formula & symmetry & system & theory & remark & result \\
\hline
PtPd3Rb2Se6 & P-3m1 & - & r2SCAN+rVV10 & - & average volume per atom 26.4 A^3/atom \\
RaPrCuS3 & Cmcm & (130) surface & r2SCAN+rVV10 & - & surface energy 0.59 J m-2 \\
SnSc2S4 & Fd-3m & - & HSE06 & - & ΔHf -1.58 eV per atom \\
V2ScAgTe4 & R3m & - & r²SCAN & - & max. atomic moment 2.59 μ_B; magnetic polarization J 0.00 T; energetic preference for ferromagnetism over the lowest-lying alternative ordering -79 meV per magnetic atom \\
kesterite ZnAg2GeSe4 & - & temperature: 600, bands: hse06, carriers: electrons, doping: 19 & phonons at Γ and the response to a field (r2SCAN) & - & static dielectric constant used in AMSET 11.2; effective polar-optical-phonon (POP) energy 21 meV \\
AgRh4P12 & Im-3 & - & r2SCAN+rVV10 & - & magnetization M 0.00 Bohr magnetons per atom \\
Pd4Mg4Li2GeSb3 & Cmm2 & - & r2SCAN+rVV10 & - & lowest plasma energy ħω_p over all polarisations 4.52 eV; principal plasma energy ratio ħω_p,mid/ħω_p,max 0.99; solar-weighted absorptance of a planar surface 44 %; daylight transmittance at a film thickness of 10 nm 68 %; plasmonic quality factor −ε1/ε2 at 633 nm 0.00; reflectance at 633 nm 9 % \\
Zn2Lu3Ca2N5 & I4/mmm & - & r²SCAN & - & K0 112 GPa \\
Lu2LiKO4 & P-3m1 & - & HSE06 & without LO-TO splitting & highest phonon wavenumber at q = 0 (without LO–TO splitting) 870 cm⁻¹ \\
CdAs2 & Aea2 & temperature: 300, bands: hse06, doping: 20 & Boltzmann transport with scattering in proportion to the density of states (r2SCAN's bands fitted to HSE06's, with spin-orbit coupling) & - & n-type Seebeck coefficient S (n = 10²⁰ cm⁻³, T = 300 K, scattering rate ∝ DOS) 46 uV/K; thermopower at p = 10²⁰ cm⁻³ and T = 300 K with a scattering rate proportional to the density of states 61 uV/K \\
NbMoN & P4/nmm & - & r²SCAN & - & density 9.05 g/cm3; signed distance to the hull of all other phases (positive above) -6 meV per atom; E_coh per atom 6.51 eV per atom; D(EF) 0.27 per eV per atom \\
SnHf2O6 & Pbcn & - & HSE06 & - & magnetization M 0.00 Bohr magnetons per atom \\
Ba2NiTeO6 & R-3m & - & r2SCAN+U & - & magnetization M 0.00 Bohr magnetons per atom \\
HgAu3 & P-3m1 & (10-11) slab & r²SCAN & - & work function Φ 4.55 eV \\
RuLa2N3 & C2/c & - & r2SCAN+rVV10 & - & average volume per atom 15.2 A^3/atom \\
Li2ZnGeO4 & Pmn21 & (010) surface & PBEsol & - & surface energy 0.49 J m-2 \\
GeSi2N4 & P21/m & - & r²SCAN & - & density 3.98 g/cm3; signed distance to the hull of all other phases (positive above) 9 meV per atom; E_coh per atom 5.51 eV per atom \\
AlInAgOF5 & Imma & - & r2SCAN+rVV10 & - & conduction-band density of states effective mass 0.54 mₑ; hole density-of-states effective mass 3.82 mₑ; minimum CB to CB+1 separation ΔE_min around the CBM 3.21 eV; effective electron mass mn* in the direction of lowest mass 0.52 mₑ; heaviest principal electron mass 0.58 mₑ; splitting between the spin-up and spin-down conduction band minima 0.00 eV \\
arsenic trisulfide (As2S3) & P-3m1 & - & r2SCAN+rVV10 & - & magnetization M 0.00 Bohr magnetons per atom \\
WMo3N6 & P63/mcm & - & r²SCAN & - & ΔHf -0.57 eV per atom \\
NaLaSn3Te5 & R3m & - & HSE06+D3 & - & computed minimum vertical gap between the valence and conduction bands 1.05 eV; density 6.11 g/cm3; signed distance to the hull of all other phases (positive above) 31 meV per atom \\
barium digermanide (BaGe2) & P-3m1 & - & r²SCAN & - & modulus of rigidity 31 GPa; elastic modulus (E) 77 GPa \\
Zn2BiSb3 & P21/c & - & Boltzmann equation in r2SCAN & - & off-diagonal share of the lattice thermal conductivity at 300 K from r2SCAN Boltzmann transport 2.32 %; ratio of κL in the most conductive direction to that in the least conductive at 300 K (Boltzmann transport, r²SCAN) 1.90; κ_lat along the lowest-conductivity axis (T = 300 K, BTE, r²SCAN) 3.21 W m⁻¹ K⁻¹; r2SCAN Boltzmann-equation mean phonon linewidth relative to frequency at 300 K 1.25 %; mean κ_lat at T = 300 K obtained by solving the phonon Boltzmann equation with r2SCAN force constants 4.34 W m⁻¹ K⁻¹ \\
NaSbSe2 & R-3m & - & r²SCAN & - & static k value 120.5 \\
Ta2CuZn3 & P63/mmc & (21-30) surface & r²SCAN & - & work function Φ 4.34 eV \\
SnBrF & P212121 & - & DD-r2SCANH with spin-orbit coupling & - & bandgap difference (lowest direct − fundamental, DD-r2SCANH) 0.06 eV \\
TiMo3N4 & P-6m2 & - & r2SCAN, with independent particles & - & Im(ñ) of the film at 365 nm 2.48; film RI at 365 nm 3.99 \\
Na3CaFe2(PO4)3 & C2/m & - & r2SCAN+U & - & magnetization M 0.00 Bohr magnetons per atom \\
Se8S & C2 & (100) slab & r2SCAN+rVV10 & - & ionization energy 5.35 eV \\
CoGe & P6/mmm & - & PBEsol & - & ΔHf -0.29 eV per atom \\
ZrNb2C3 & Immm & - & r²SCAN & - & density 7.35 g/cm3; signed distance to the hull of all other phases (positive above) 16 meV per atom; E_coh per atom 7.67 eV per atom; D(EF) 0.31 per eV per atom \\
V2TiO7 & Pa-3 & - & r2SCAN+U & - & average volume per atom 15.8 A^3/atom \\